the gas-phase dissociative ionization e⁻ + AlMe(SMe) → AlMe + SMe⁺ + 2 e⁻ was studied in r2SCAN-D4//ωB97X-D3(BJ) (remark: not checked against measurements), where its thermochemical threshold at 0 K equals 11.65 eV. Within ωB97M-V//ωB97X-D3(BJ), ion-pair dissociation of gaseous LiH into Li⁺ and H⁻ by electron impact (remark: not checked against measurements) is found to have a thermochemical threshold at 0 K of 7.09 eV. the gas-phase dissociative electron attachment e⁻ + HfCl3(OMe) → HfCl3 + OCH3⁻ was studied in PBE0-D3(BJ)//ωB97X-D3(BJ) (remark: not checked against measurements), where its thermochemical threshold at 0 K equals 3.80 eV. Within r2SCAN-D4//ωB97X-D3(BJ), the reaction SiFI₂(g) + e⁻ → SiI₂⁺(g) + F⁻(g) + e⁻ (remark: not checked against measurements) is found to have a thermochemical threshold at 0 K of 10.08 eV. the gas-phase ion-pair formation e⁻ + AlCl3(NHMe2) → AlCl2(NHMe2)⁺ + Cl⁻ + e⁻ was studied in B2GP-PLYP-D3(BJ)//ωB97X-D3(BJ) (remark: not checked against measurements), where its thermochemical threshold at 0 K equals 7.67 eV. the gas-phase ion-pair formation e⁻ + ZrF(NH2) → Zr(NH2)⁺ + F⁻ + e⁻ was studied in PBE0-D3(BJ)//ωB97X-D3(BJ) (remark: not checked against measurements; a ground state's spin is unsure), where its thermochemical threshold at 0 K equals 9.39 eV. Within r2SCAN-D4//ωB97X-D3(BJ), the gas-phase dissociative electron attachment e⁻ + InMe2(NSi2H6) → InMe(NSi2H6)⁻ + CH3 (remark: not checked against measurements) is found to have a thermochemical threshold at 0 K of 0.33 eV. the gas-phase dissociative ionization e⁻ + RuCpEt(CO)2 → RuEt(CO)2⁺ + Cp + 2 e⁻ was studied in PBE0-D3(BJ)//ωB97X-D3(BJ) (remark: not checked against measurements), where its thermochemical threshold at 0 K equals 10.70 eV.